First-principles data

When an isolated neutral Ni–Zr atom pair (lowest-energy state found, classical scattering from the repulsive branch, as a function of c.m. collision energy) is calculated with scalar-relativistic PBE0 (remark: not checked against measurements), the MTCS at 100 eV is 3.65 Å², the MTCS at 300 eV is 2.35 Å², the MTCS at 1000 eV is 1.36 Å² and the MTCS at 3000 eV is 0.721 Å². When an isolated pair of neutral Pd and Ba atoms (lowest electronic state found, classical scattering by the repulsive part of the potential, by centre-of-mass energy) is calculated with scalar-relativistic MP2 (remark: not checked against measurements; less sure, as one determinant describes the pair poorly), the MTCS at 1000 eV is 2.03 Å². We ran scalar-relativistic MP2 on an isolated neutral Y–Au atom pair (lowest-energy state found, classical scattering from the repulsive branch, as a function of c.m. collision energy) (remark: not checked against measurements) and found that its MTCS at 100 eV is 5.15 Å². We ran scalar-relativistic LDA on an isolated pair of neutral Br and Cs atoms (lowest electronic state found, classical scattering by the repulsive part of the potential, by centre-of-mass energy) (remark: not checked against measurements) and found that its MTCS at 100 eV is 5.63 Å², its MTCS at 300 eV is 3.41 Å², its MTCS at 1000 eV is 1.83 Å² and its MTCS at 3000 eV is 0.955 Å². We ran scalar-relativistic PBE0 on an isolated neutral Zn–Ru atom pair (lowest-energy state found, classical scattering from the repulsive branch, as a function of c.m. collision energy) (remark: not checked against measurements) and found that its MTCS at 100 eV is 4.11 Å², its MTCS at 300 eV is 2.57 Å², its MTCS at 1000 eV is 1.42 Å² and its MTCS at 3000 eV is 0.778 Å². We ran scalar-relativistic MP2 on an isolated neutral Ar–Sn atom pair (lowest-energy state found, classical scattering from the repulsive branch, as a function of c.m. collision energy) (remark: not checked against measurements) and found that its MTCS at 100 eV is 4.58 Å², its MTCS at 300 eV is 2.67 Å², its MTCS at 1000 eV is 1.38 Å² and its MTCS at 3000 eV is 0.675 Å². When an isolated neutral Tc–Hf atom pair (lowest-energy state found, classical scattering from the repulsive branch, as a function of c.m. collision energy) is calculated with scalar-relativistic PBE0 (remark: not checked against measurements), the MTCS at 100 eV is 4.58 Å², the MTCS at 300 eV is 3.13 Å², the MTCS at 1000 eV is 1.88 Å² and the MTCS at 3000 eV is 1.06 Å². We ran scalar-relativistic LDA on an isolated pair of neutral Ca and La atoms (lowest electronic state found, classical scattering by the repulsive part of the potential, by centre-of-mass energy) (remark: not checked against measurements) and found that its MTCS at 100 eV is 4.74 Å², its MTCS at 300 eV is 2.86 Å², its MTCS at 1000 eV is 1.45 Å² and its MTCS at 3000 eV is 0.736 Å². We ran scalar-relativistic CCSD(T) on an isolated neutral Be–C atom pair (lowest-energy state found, classical scattering from the repulsive branch, as a function of c.m. collision energy) (remark: not checked against measurements) and found that its MTCS at 100 eV is 0.912 Å², its MTCS at 300 eV is 0.386 Å², its MTCS at 1000 eV is 0.130 Å² and its MTCS at 3000 eV is 0.0365 Å². When an isolated neutral Ni–Nb atom pair (lowest-energy state found, classical scattering from the repulsive branch, as a function of c.m. collision energy) is calculated with scalar-relativistic PBE0 (remark: not checked against measurements), the MTCS at 100 eV is 3.66 Å², the MTCS at 300 eV is 2.37 Å², the MTCS at 1000 eV is 1.36 Å² and the MTCS at 3000 eV is 0.729 Å². We ran scalar-relativistic ωB97M-V on an isolated neutral S–Ni atom pair (lowest-energy state found, classical scattering from the repulsive branch, as a function of c.m. collision energy) (remark: not checked against measurements) and found that its MTCS at 100 eV is 2.85 Å², its MTCS at 300 eV is 1.75 Å², its MTCS at 1000 eV is 0.921 Å² and its MTCS at 3000 eV is 0.434 Å². We ran scalar-relativistic PBE0 on an isolated neutral Tc–La atom pair (lowest-energy state found, classical scattering from the repulsive branch, as a function of c.m. collision energy) (remark: not checked against measurements) and found that its MTCS at 100 eV is 5.01 Å², its MTCS at 300 eV is 3.41 Å², its MTCS at 1000 eV is 1.96 Å² and its MTCS at 3000 eV is 1.07 Å².